First-principles data

RhNb4 [R-3m], neutral carbon interstitial defect (C_i), 35-atom cell, Nb-rich; GGA-PBEsol; formation energy 0.11 eV
RhCuCa3O6 [C2/c], neutral rhodium-on-calcium antisite (RhCa) (site 2 of 2), 44-atom cell, from the pure elements; MACE-MPA-0 (machine-learned potential); formation energy 5.95 eV
NbMo2VSe8 [P-6m2], neutral molybdenum vacancy (Vac_Mo), 36-atom cell, from the pure elements; PET-OMat-S (machine-learned potential) (remark: doubtful: it includes the strain energy of another functional's geometry); formation energy 4.51 eV
CrN2 [P63/mmc], neutral O interstitial, 54-atom cell, N-rich; r²SCAN (remark: doubtful); formation energy 5.44 eV
Na2TlBiI6 [R3], neutral H interstitial, 30-atom cell, from the pure elements; r2SCAN+D3(BJ) (remark: doubtful: it includes the strain energy of another functional's geometry); formation energy 1.65 eV
AgAu3Cs4 [Pmm2], neutral cesium vacancy (VCs) (next to 7 Au), 32-atom cell, from the pure elements; r²SCAN; formation energy 1.66 eV
GaInSTe, neutral tellurium vacancy (VTe) in a sheet, 36-atom cell, from the pure elements; GGA-PBEsol; formation energy 2.09 eV
MoVNb2 [Fm-3m], neutral molybdenum-on-vanadium antisite (Mo_V), 32-atom cell, from the pure elements; HSE (remark: doubtful: it includes the strain energy of another functional's geometry); formation energy -0.52 eV